Calculated properties

Ta2NbS6 (space group P6_3/mcm) was studied in r2SCAN+rVV10, where its volumetric mass density equals 6.10 g/cm3, its formation energy ΔEcp relative to the most competing phases equals -2 meV/atom, its cohesion energy equals 5.87 eV atom⁻¹ and its N(EF) equals 0.26 per eV per atom.

GaPO4 (space group P-1) was studied in DFT-PBE, where its volumetric mass density equals 3.52 g/cm3, its formation energy ΔEcp relative to the most competing phases equals 37 meV/atom and its cohesion energy equals 5.17 eV atom⁻¹. In the lab, GaPO4 (trigonal, P3121) shows a density of 3.567 g/cm³.

YCuS2 (space group P21/c) was studied in DFT-r2SCAN, where its computed bandgap equals 1.54 eV.

Within DFT-r2SCAN, LiBeSi3N5 (space group Cm) is found to have a computed bandgap of 4.56 eV.

Within r2SCAN+U, KYCo2O5 (space group P2/c) is found to have a largest atomic magnetic moment of 2.75 Bohr magnetons, a magnetisation μ0M of 0.00 T and a ferromagnetic stabilization energy relative to the lowest competing magnetic order of -152 meV per magnetic atom.

Within r2SCAN+rVV10, NiVF6 (space group R-3) is found to have a volumetric mass density of 4.08 g/cm3, a formation energy ΔEcp relative to the most competing phases of -24 meV/atom and a cohesion energy of 4.73 eV atom⁻¹.

La2Ir3Si2 (space group Amm2) was studied in DFT-PBE, where its formation energy ΔEcp relative to the most competing phases equals 39 meV/atom.

CoFeVO4 (space group Imma) was studied in DFT-r2SCAN, where its V/N equals 10.3 Å3/atom.

Cu2AuSn (space group Pmmn) was studied in DFT-r2SCAN, where its V/N equals 15.7 Å3/atom.

Pb2MnNbO6 (space group Cm) was studied in r2SCAN+U, where its ΔHf equals -2.10 eV atom⁻¹.

Within DFT-PBE, CeYS2 (space group R-3m) is found to have a rigidity modulus of 47 GPa and a Young's modulus E of 119 GPa.

Sr2B2O5 (space group P2_1) was studied in DFT-PBE, where its volumetric mass density equals 3.61 g/cm3, its formation energy ΔEcp relative to the most competing phases equals 8 meV/atom and its cohesion energy equals 6.29 eV atom⁻¹.

Within DFT-r2SCAN, cubic perovskite CsSrCl3 is found to have a K0 of 23 GPa.

Bi2B2O3Te3 (space group R32) was studied in DFT-HSE06, where its computed bandgap equals 1.41 eV.

SrLa2Ti2O7 (space group I4/mmm) was studied in DFT-r2SCAN (remark: the magnetic order is undecided), where its net magnetization equals 0.00 μ_B/atom.

Within r2SCAN+rVV10, SiH4 (space group P2_1/c) is found to have a ΔHf of 0.00 eV atom⁻¹.